Crystal  Space group  Functional  Static dielectric constant  experiment
stannous oxide (SnO)  P6_3mc, no. 186  r2SCAN meta-GGA  10.9  SnO (tP4, P4/nmm): static permittivity = 9.72